DFT results

trigonal AcBi2KLi2 [P-3m1] / r2SCAN+rVV10 / average Bader volume of K 23.6 Å3 / average Bader volume of Li 4.5 Å3 / average Bader volume of Ac 29.6 Å3 / average Bader volume of Bi 62.7 Å3